DFT results

We ran GGA-PBEsol on Re3Si in Pm-3n, no. 223 and found that its lowest optical-branch frequency at the BZ center (negative for an imaginary mode) is -65.81 cm⁻¹.

When KAsHf2O6 in Amm2, no. 38 is calculated with PET-OMat-S (machine-learned potential), the lowest optical-branch frequency at the BZ center (negative for an imaginary mode) is -146.3 cm⁻¹.

When Ge3SeTe2 in Immm, no. 71 is calculated with PET-OMAD-S (machine-learned potential), the lowest optical-branch frequency at the BZ center (negative for an imaginary mode) is -99.14 cm⁻¹.

We ran DFT-LDA on tetragonal CHN in I4mm, no. 107 and found that its lowest optical-branch frequency at the BZ center (negative for an imaginary mode) is 256.2 cm⁻¹.

We ran optB86b-vdW on Cu3Mg in Pm-3m and found that its lowest optical-branch frequency at the BZ center (negative for an imaginary mode) is 147.8 cm⁻¹.

When HgGaSbSe in R3m, no. 160 is calculated with SevenNet-l3i5 (machine-learned potential), the lowest optical-branch frequency at the BZ center (negative for an imaginary mode) is 29.98 cm⁻¹.

When C28H32HgO9 in C2 is calculated with rVV10, the lowest optical-branch frequency at the BZ center (negative for an imaginary mode) is 25.46 cm⁻¹.

We ran GGA-PBEsol on PbSrPBr in R3m, no. 160 and found that its lowest optical-branch frequency at the BZ center (negative for an imaginary mode) is 62.04 cm⁻¹.

We ran PET-OMat-S (machine-learned potential) on Ni2Cu4Al in R3m, no. 160 and found that its lowest optical-branch frequency at the BZ center (negative for an imaginary mode) is 55.88 cm⁻¹.

We ran EAM (force field) on PtNi3Cu3Al in R3m and found that its lowest optical-branch frequency at the BZ center (negative for an imaginary mode) is 85.30 cm⁻¹.

We ran PET-MAD-S 1.6 (machine-learned potential) on BaAg2AlS4 in I-42m, no. 121 and found that its lowest optical-branch frequency at the BZ center (negative for an imaginary mode) is 28.29 cm⁻¹.

We ran HSE06+D3 on C4F6 in R-3m (+3% biaxial strain in the (0001) plane) and found that its lowest optical-branch frequency at the BZ center (negative for an imaginary mode) is -35.27 cm⁻¹.

We ran PET-MAD-S 1.6 (machine-learned potential) on Zr2WAl in P4/mmm, no. 123 and found that its lowest optical-branch frequency at the BZ center (negative for an imaginary mode) is 110.8 cm⁻¹.

When TiTaNiGe5 in P4/mmm, no. 123 is calculated with GGA-PBEsol, the lowest optical-branch frequency at the BZ center (negative for an imaginary mode) is -101.0 cm⁻¹.

When Ag4PbBi in F-43m, no. 216 is calculated with DFT-LDA, the lowest optical-branch frequency at the BZ center (negative for an imaginary mode) is 25.90 cm⁻¹.

When CdPbAs2 in I-42d, no. 122 is calculated with PET-MAD-S 1.6 (machine-learned potential), the lowest optical-branch frequency at the BZ center (negative for an imaginary mode) is 39.79 cm⁻¹.

When Ti4MnSe8 in C2/m, no. 12 is calculated with PET-OMat-S (machine-learned potential), the lowest optical-branch frequency at the BZ center (negative for an imaginary mode) is 94.13 cm⁻¹.

When MgSn3 in Pm-3m, no. 221 (constrained to the LaSn3 lattice) is calculated with GGA-PBEsol, the lowest optical-branch frequency at the BZ center (negative for an imaginary mode) is 27.48 cm⁻¹.

When Ca2ZnNSb in P21/m, no. 11 is calculated with SevenNet-0 (machine-learned potential), the lowest optical-branch frequency at the BZ center (negative for an imaginary mode) is 32.64 cm⁻¹.

We ran PET-MAD-S 1.6 (machine-learned potential) on In3LaAs2 in P-3m1, no. 164 and found that its lowest optical-branch frequency at the BZ center (negative for an imaginary mode) is 37.06 cm⁻¹.

When Hf3NbC3N in Amm2, no. 38 is calculated with PET-MAD-S 1.6 (machine-learned potential), the lowest optical-branch frequency at the BZ center (negative for an imaginary mode) is 115.2 cm⁻¹.

When C24H18N6 in P-1, no. 2 (at p = 1 GPa) is calculated with r2SCAN+D3(BJ), the lowest optical-branch frequency at the BZ center (negative for an imaginary mode) is 53.38 cm⁻¹.

We ran PET-OMat-S (machine-learned potential) on Nb2Mn3Pd in P63/mmc, no. 194 and found that its lowest optical-branch frequency at the BZ center (negative for an imaginary mode) is 79.14 cm⁻¹.

We ran r²SCAN on Y3Co7Pt2 in R-3m, no. 166 and found that its lowest optical-branch frequency at the BZ center (negative for an imaginary mode) is 45.32 cm⁻¹.